Computed values

We ran DFT-HSE06 on MgGa<sub>2</sub>O<sub>4</sub> (Cmcm) and found that its energy of formation is -2.12 eV per atom. We ran DFT-r2SCAN on Sb<sub>2</sub>GaP<sub>3</sub> (R3) (same cell size and shape as In<sub>2</sub>GaP<sub>3</sub>) and found that its mean distance to the nearest neighbour is 2.441 Å and its mean distance from the Sb site to its 4 nearest neighbours is 2.667 Å.